Within PBEsol on r²SCAN geometries, an O vacancy (1.7 Å into the amorphous SiO2 from the electrode's outer plane; nearest its centre are Si at 1.1 Å, O at 1.9 Å and W at 2.0 Å) in a stack of amorphous SiO2 layer between (110)-oriented tungsten electrodes with an additional 1.8 oxygen atoms per square nanometre (remark: atoms' shifts narrowly missed their lab check; one small model of the interface; the stack has a lower, rebuilt form) is found to have a defect-induced Si 2p BE shift in the initial-state approximation (one atom, 1.1 Å from the defect center) of -0.26 eV, a defect-induced O 1s BE shift in the initial-state approximation (one atom, 1.9 Å from the defect center) of -0.17 eV, a defect-induced W 4f BE shift in the initial-state approximation (one atom, 2.0 Å from the defect center) of -0.34 eV, a defect-induced W 4f BE shift in the initial-state approximation (one atom, 2.2 Å from the defect center) of -0.15 eV, a defect-induced O 1s BE shift in the initial-state approximation (one atom, 2.4 Å from the defect center) of -0.24 eV and a defect-induced O 1s BE shift in the initial-state approximation (one atom, 2.6 Å from the defect center) of 0.28 eV.

A Si dangling bond (backed by three Si, a model of the Pb1 centre) with P in place of the Si (charge 0; 0.6 Å into the Si from the interface; nearest its centre are P at 0.0 Å, Si at 2.3 Å and Si at 2.3 Å) in a stack of SiO2/Si(001) stack was studied in PBEsol on HSE06 geometries (remark: atoms' shifts narrowly missed their lab check; one small model of the interface), where its change in Si 2p binding energy on introducing the defect (initial-state model, single atom, lower in value of 2 kinds of site 2.3 Å from the defect centre) equals 0.22 eV, its defect-induced Si 2p BE shift without final-state effects (mean of 2 atoms 2.3 Å from the defect center, higher signed value of the 2 site types there) equals 0.34 eV, its change in O 1s binding energy on introducing the defect (initial-state model, single atom, lower in value of 2 kinds of site 3.3 Å from the defect centre) equals -0.03 eV, its defect-induced O 1s BE shift without final-state effects (mean of 2 atoms 3.3 Å from the defect center, higher signed value of the 2 site types there) equals 0.04 eV, its defect-induced O 1s BE shift in the initial-state approximation (one atom, 3.5 Å from the defect center) equals -0.05 eV and its average initial-state O 1s BE shift due to the defect for 2 atoms 3.7 Å from its center equals -0.04 eV.

Within PBEsol on HSE06 geometries, an O vacancy (charge +2; 2.6 Å into the amorphous SiO2 from the interface; nearest its centre are Si at 2.0 Å, Si at 2.1 Å and O at 2.1 Å) in a stack of SiO2 layer on the 4H-SiC(1-100) surface (remark: atoms' shifts narrowly missed their lab check; one small model of the interface) is found to have a change in Si 2p binding energy on introducing the defect (initial-state model, single atom, lower in value of 2 kinds of site 3.6 Å from the defect centre) of 1.36 eV, a defect-induced ΔEB(Si 2p) (initial state, one atom 3.6 Å from the defect center, higher of 2 distinct values there) of 1.48 eV, a defect-induced O 1s BE shift in the initial-state approximation (one atom, 3.6 Å from the defect center) of 1.01 eV, a defect-induced O 1s BE shift in the initial-state approximation (one atom, 3.7 Å from the defect center) of 0.89 eV and a defect-induced Si 2p BE shift in the initial-state approximation (one atom, 3.7 Å from the defect center) of 0.94 eV.

An O vacancy (charge 0; 5.5 Å into the amorphous SiO2 from the interface; nearest its centre are Si at 1.3 Å, Si at 1.4 Å and O at 2.2 Å) in a stack of SiO2 on GaN(1-100) was studied in PBEsol on HSE06 geometries (remark: atoms' shifts narrowly missed their lab check; one small model of the interface), where its average initial-state Si 2p BE shift due to the defect for 2 atoms 4.0 Å from its center equals 0.03 eV and its defect-induced Si 2p BE shift in the initial-state approximation (one atom, 4.1 Å from the defect center) equals 0.13 eV.

Interstitial H (charge -1; 1.0 Å into the Si from the interface; nearest its centre are H at 0.0 Å, Si at 1.5 Å and N at 2.2 Å) in a stack of Si3N4/Si(001) stack was studied in PBEsol on HSE06 geometries (remark: atoms' shifts narrowly missed their lab check; one small model of the interface), where its defect-induced Si 2p BE shift in the initial-state approximation (one atom, 1.5 Å from the defect center) equals -0.26 eV, its defect-induced N 1s BE shift in the initial-state approximation (one atom, 2.2 Å from the defect center) equals 0.20 eV, its defect-induced Si 2p BE shift in the initial-state approximation (one atom, 2.3 Å from the defect center) equals -0.61 eV, its defect-induced N 1s BE shift in the initial-state approximation (one atom, 2.5 Å from the defect center) equals 0.71 eV, its defect-induced Si 2p BE shift in the initial-state approximation (one atom, 2.6 Å from the defect center) equals 0.33 eV and its defect-induced N 1s BE shift in the initial-state approximation (one atom, 2.8 Å from the defect center) equals -0.19 eV.

Within PBEsol on HSE06 geometries, a Si dangling bond (backed by one Ge, one O and one Si) with added F (charge 0; 0.2 Å into the Si0.5Ge0.5 from the Si0.5Ge0.5/SiO2 interface at the channel's upper face; nearest its centre are F at 0.8 Å, Si at 0.8 Å and O at 2.1 Å) in a stack of HfO2/SiO2 on Si0.5Ge0.5(001) pseudomorphically strained to Si (remark: atoms' shifts narrowly missed their lab check; one small model of the interface; the alloy is an ordered stand-in) is found to have a defect-induced Si 2p BE shift in the initial-state approximation (one atom, 0.8 Å from the defect center) of 0.71 eV, a defect-induced O 1s BE shift in the initial-state approximation (one atom, 2.1 Å from the defect center) of 0.15 eV, a defect-induced Ge 2p BE shift in the initial-state approximation (one atom, 2.6 Å from the defect center) of 0.01 eV, a defect-induced Si 2p BE shift in the initial-state approximation (one atom, 2.7 Å from the defect center) of -0.01 eV, a defect-induced O 1s BE shift in the initial-state approximation (one atom, 2.9 Å from the defect center) of -0.11 eV and a defect-induced O 1s BE shift in the initial-state approximation (one atom, 3.1 Å from the defect center) of -0.08 eV.

An O vacancy with added F (charge -1; 0.6 Å into the amorphous SiO2 from the Si0.75Ge0.25/SiO2 interface at the channel's upper face; nearest its centre are F at 1.0 Å, Si at 1.0 Å and Si at 2.0 Å) in a stack of HfO2/SiO2 on Si0.75Ge0.25(001) pseudomorphically strained to Si was studied in PBEsol on HSE06 geometries (remark: atoms' shifts narrowly missed their lab check; one small model of the interface; the alloy is an ordered stand-in), where its defect-induced Si 2p BE shift in the initial-state approximation (one atom, 1.0 Å from the defect center) equals -0.38 eV, its defect-induced Si 2p BE shift in the initial-state approximation (one atom, 2.0 Å from the defect center) equals -0.68 eV, its defect-induced O 1s BE shift in the initial-state approximation (one atom, 2.2 Å from the defect center) equals -0.68 eV, its defect-induced O 1s BE shift in the initial-state approximation (one atom, 2.5 Å from the defect center) equals -0.26 eV, its defect-induced Ge 2p BE shift in the initial-state approximation (one atom, 2.9 Å from the defect center) equals -0.49 eV and its defect-induced Si 2p BE shift in the initial-state approximation (one atom, 3.4 Å from the defect center) equals -0.19 eV.

Interstitial B (1.7 Å into the amorphous SiO2 from the electrode's outer plane; nearest its centre are B at 0.0 Å, O at 1.4 Å and O at 1.4 Å) in a stack of amorphous SiO2 layer between (110)-oriented molybdenum electrodes with an additional 1.8 oxygen atoms per square nanometre was studied in PBEsol on r²SCAN geometries (remark: atoms' shifts narrowly missed their lab check; one small model of the interface; the stack has a lower, rebuilt form; includes a wider rearrangement of the stack), where its defect-induced Si 2p BE shift in the initial-state approximation (one atom, 2.9 Å from the defect center) equals 0.67 eV, its defect-induced Mo 3d BE shift in the initial-state approximation (one atom, 3.1 Å from the defect center) equals 0.07 eV, its defect-induced O 1s BE shift in the initial-state approximation (one atom, 3.4 Å from the defect center) equals 0.46 eV, its change in O 1s binding energy on introducing the defect (initial-state model, single atom, lower in value of 2 kinds of site 3.6 Å from the defect centre) equals -0.15 eV, its defect-induced ΔEB(O 1s) (initial state, one atom 3.6 Å from the defect center, higher of 2 distinct values there) equals 0.41 eV and its change in O 1s binding energy on introducing the defect (initial-state model, single atom, lower in value of 2 kinds of site 3.7 Å from the defect centre) equals 0.07 eV.